DFT results

zinc blende indium(III) arsenide | HSE06 (partly with r2SCAN force constants) + Boltzmann transport (3- and 4-phonon scattering) (remark: only informally compared with measurements) | lattice thermal conductivity at room temperature without isotope scattering 27.3 W m-1 K-1
zinc blende boron phosphide (F4̄3m), F atom occupying a P lattice site (FP), charge +1, 1 unpaired electron, F relaxed off the site, no free-carrier scattering | r2SCAN + T-matrix and Boltzmann transport (remark: this method missed its lab check on dopants that give free carriers; leaves out scattering by the defect's spin or reorientation) | phonon thermal conductivity at room temperature and a defect density of 1 × 10¹⁷ cm⁻³ 468 W m-1 K-1 | 300 K lattice thermal conductivity at a defect density of 1E18 cm-3 437 W m-1 K-1 | phonon thermal conductivity at room temperature and a defect density of 1 × 10¹⁹ cm⁻³ 313 W m-1 K-1 | lattice heat conductivity for 1 × 10²⁰ defects per cubic centimetre at room temperature 130 W m-1 K-1
zinc-blende GaAs (F-43m), Ge on Ga's site, charge +1, no free-carrier scattering, 1e20 defects/cm³ | PBEsol (partly with r2SCAN force constants) + T-matrix and Boltzmann transport (remark: the same calculation in r2SCAN missed its lab check on dopants that give free carriers; the defect's scattering is probably a little low) | 300 K lattice thermal conductivity with phonon MFPs boundary-limited to 20 nm 5.88 W m-1 K-1 | 300 K lattice thermal conductivity with phonon MFPs boundary-limited to 100 nm 12.8 W m-1 K-1 | 300 K lattice thermal conductivity with phonon MFPs boundary-limited to 1000 nm 24.4 W m-1 K-1
indium gallium zinc oxide (R3m), Er atom occupying a Zn lattice site (ErZn), ordered model, charge +1, no free-carrier scattering, averaged over directions | HSE06 (partly with r2SCAN force constants) + T-matrix and Boltzmann transport (remark: the same calculation in r2SCAN missed its lab check on dopants that give free carriers; the defect's scattering is probably a little low; the real, disordered material conducts heat much less well) | phonon thermal conductivity at room temperature and a defect density of 1 × 10¹⁷ cm⁻³ 25.4 W m-1 K-1 | 300 K lattice thermal conductivity at a defect density of 1E18 cm-3 25.2 W m-1 K-1 | phonon thermal conductivity at room temperature and a defect density of 1 × 10¹⁹ cm⁻³ 24.0 W m-1 K-1 | lattice heat conductivity for 1 × 10²⁰ defects per cubic centimetre at room temperature 18.8 W m-1 K-1 | k_L (300 K, defect conc. 1e21 cm⁻³) 10.5 W m-1 K-1
wurtzite InN (P63mc), P on In's site, charge +2, no free-carrier scattering, averaged over directions | r2SCAN + T-matrix and Boltzmann transport (remark: this method missed its lab check on dopants that give free carriers; the defect's scattering is probably a little low) | phonon thermal conductivity at room temperature and a defect density of 1 × 10¹⁷ cm⁻³ 117 W m-1 K-1 | 300 K lattice thermal conductivity at a defect density of 1E18 cm-3 115 W m-1 K-1 | phonon thermal conductivity at room temperature and a defect density of 1 × 10¹⁹ cm⁻³ 96.4 W m-1 K-1 | lattice heat conductivity for 1 × 10²⁰ defects per cubic centimetre at room temperature 55.1 W m-1 K-1 | k_L (300 K, defect conc. 1e21 cm⁻³) 21.8 W m-1 K-1
zinc blende GeSi, Zn atom occupying a Ge lattice site (ZnGe), ordered model, charge -2, no free-carrier scattering | HSE06 (partly with r2SCAN force constants) + T-matrix and Boltzmann transport (remark: the same calculation in r2SCAN missed its lab check on dopants that give free carriers; the real, disordered material conducts heat much less well) | phonon thermal conductivity at room temperature and a defect density of 1 × 10¹⁷ cm⁻³ 133 W m-1 K-1 | 300 K lattice thermal conductivity at a defect density of 1E18 cm-3 132 W m-1 K-1 | phonon thermal conductivity at room temperature and a defect density of 1 × 10¹⁹ cm⁻³ 123 W m-1 K-1 | lattice heat conductivity for 1 × 10²⁰ defects per cubic centimetre at room temperature 86.0 W m-1 K-1 | k_L (300 K, defect conc. 1e21 cm⁻³) 37.8 W m-1 K-1
zinc blende gallium(III) phosphide (F4̄3m), Sb atom occupying a Ga lattice site (SbGa), neutral, 1e20 defects/cm³ | r2SCAN + T-matrix and Boltzmann transport (remark: this method missed its lab check; its structure depends on the supercell's size) | lattice thermal conductivity at room temperature with defect scattering from the mass difference only 56.8 W m-1 K-1 | κ_L (300 K, defect IFC perturbation only) 25.1 W m-1 K-1
4H-silicon carbide (P6₃mc), Al atom occupying a Si lattice site (AlSi), 4H polytype, hexagonal (h) Si site, charge -1, no free-carrier scattering, averaged over directions | HSE06 (partly with r2SCAN force constants) + T-matrix and Boltzmann transport (remark: the same calculation in r2SCAN missed its lab check on dopants that give free carriers; the defect's scattering is probably a little low) | phonon thermal conductivity at room temperature and a defect density of 1 × 10¹⁷ cm⁻³ 471 W m-1 K-1 | 300 K lattice thermal conductivity at a defect density of 1E18 cm-3 471 W m-1 K-1 | phonon thermal conductivity at room temperature and a defect density of 1 × 10¹⁹ cm⁻³ 465 W m-1 K-1 | lattice heat conductivity for 1 × 10²⁰ defects per cubic centimetre at room temperature 420 W m-1 K-1 | k_L (300 K, defect conc. 1e21 cm⁻³) 287 W m-1 K-1
B3 aluminium phosphide, W atom occupying an Al lattice site (WAl), charge +1, 2 unpaired electrons, no free-carrier scattering, 1e20 defects/cm³ | r2SCAN + T-matrix and Boltzmann transport (remark: this method missed its lab check on dopants that give free carriers; leaves out scattering by the defect's spin or reorientation) | lattice thermal conductivity at room temperature with defect scattering from the mass difference only 40.2 W m-1 K-1
AlSb (F-43m), As on Sb's site, neutral | HSE06 (partly with r2SCAN force constants) + T-matrix and Boltzmann transport (remark: the same calculation in r2SCAN missed its lab check) | phonon thermal conductivity at room temperature and a defect density of 1 × 10¹⁷ cm⁻³ 68.5 W m-1 K-1 | 300 K lattice thermal conductivity at a defect density of 1E18 cm-3 67.7 W m-1 K-1 | phonon thermal conductivity at room temperature and a defect density of 1 × 10¹⁹ cm⁻³ 61.4 W m-1 K-1 | lattice heat conductivity for 1 × 10²⁰ defects per cubic centimetre at room temperature 41.6 W m-1 K-1 | k_L (300 K, defect conc. 1e21 cm⁻³) 19.7 W m-1 K-1
rutile SnO2 (P42/mnm), averaged over directions | PBEsol (partly with r2SCAN force constants) + Boltzmann transport (3- and 4-phonon and isotope scattering) (remark: not checked against measurements) | 300 K lattice thermal conductivity with phonon MFPs boundary-limited to 20 nm 10.9 W m-1 K-1 | 300 K lattice thermal conductivity with phonon MFPs boundary-limited to 100 nm 20.7 W m-1 K-1 | 300 K lattice thermal conductivity with phonon MFPs boundary-limited to 1000 nm 31.7 W m-1 K-1
m-zirconium oxide, Ga atom occupying a Zr lattice site (GaZr), charge -1, no free-carrier scattering, 1e20 defects/cm³, averaged over directions | r2SCAN + T-matrix and Boltzmann transport (remark: this method missed its lab check on dopants that give free carriers; the defect's scattering is probably a little low; the host's anharmonic force constants fit less well than usual) | 300 K lattice thermal conductivity with phonon MFPs boundary-limited to 20 nm 4.71 W m-1 K-1 | 300 K lattice thermal conductivity with phonon MFPs boundary-limited to 100 nm 6.68 W m-1 K-1 | 300 K lattice thermal conductivity with phonon MFPs boundary-limited to 1000 nm 8.65 W m-1 K-1
w-aluminum nitride, B interstitial (Bᵢ), charge +1, no free-carrier scattering, averaged over directions | HSE06 (partly with r2SCAN force constants) + T-matrix and Boltzmann transport (remark: the same calculation in r2SCAN missed its lab check on dopants that give free carriers; the defect's scattering is probably a little low) | phonon thermal conductivity at room temperature and a defect density of 1 × 10¹⁷ cm⁻³ 339 W m-1 K-1 | 300 K lattice thermal conductivity at a defect density of 1E18 cm-3 332 W m-1 K-1 | phonon thermal conductivity at room temperature and a defect density of 1 × 10¹⁹ cm⁻³ 284 W m-1 K-1 | lattice heat conductivity for 1 × 10²⁰ defects per cubic centimetre at room temperature 160 W m-1 K-1 | k_L (300 K, defect conc. 1e21 cm⁻³) 60.7 W m-1 K-1
corundum-type gallia, Si atom occupying a Ga lattice site (SiGa), charge +1, no free-carrier scattering, 1e20 defects/cm³, averaged over directions | HSE06 (partly with r2SCAN force constants) + T-matrix and Boltzmann transport (remark: the same calculation in r2SCAN missed its lab check on dopants that give free carriers; the defect's scattering is probably a little low) | 300 K lattice thermal conductivity with phonon MFPs boundary-limited to 20 nm 5.39 W m-1 K-1 | 300 K lattice thermal conductivity with phonon MFPs boundary-limited to 100 nm 8.12 W m-1 K-1 | 300 K lattice thermal conductivity with phonon MFPs boundary-limited to 1000 nm 11.7 W m-1 K-1
wurtzite ZnO (P63mc), Sb on Zn's site, charge +3, no free-carrier scattering, 1e20 defects/cm³, averaged over directions | HSE06 (partly with r2SCAN force constants) + T-matrix and Boltzmann transport (remark: the same calculation in r2SCAN missed its lab check on dopants that give free carriers; the defect's scattering is probably a little low; the change in the bonds probably reaches beyond the atoms calculated) | 300 K lattice thermal conductivity with phonon MFPs boundary-limited to 20 nm 7.66 W m-1 K-1 | 300 K lattice thermal conductivity with phonon MFPs boundary-limited to 100 nm 12.6 W m-1 K-1 | 300 K lattice thermal conductivity with phonon MFPs boundary-limited to 1000 nm 19.3 W m-1 K-1
zinc-blende GaSb (F-43m), H on Sb's site, charge -2, H relaxed off the site, like an interstitial beside a vacancy, no free-carrier scattering, 1e20 defects/cm³ | PBEsol (partly with r2SCAN force constants) + T-matrix and Boltzmann transport (remark: the same calculation in r2SCAN missed its lab check on dopants that give free carriers; the defect's scattering is probably a little low; from a small supercell, whose images affect the defect strongly; the host's gap nearly or wholly closes in this functional; rough, as an atom is too loosely held to be harmonic) | κ_L (300 K, defect IFC perturbation only) 5.93 W m-1 K-1